compound, space group, case, theory, density of states within about 0.4 eV of the Fermi level [states/eV per atom]
Ca4InSb, P4/mmm, "neutral vacancy on the In sublattice (VIn), 24 atoms per supercell", r2SCAN+D4, 0.482